First-principles data

Calculations on B migration by the interstitial mechanism in CoSi [P213] (at the highest saddle for diffusion in three dimensions, B next to 3 Co and 1 Si, host Si displaced off the lattice sites) with r2SCAN yield an energy ħω of the lower of the two B modes transverse to the diffusion path (frozen lattice) of 57 meV and a ħω of B (stiffer of two modes perpendicular to the path, fixed host) of 126 meV.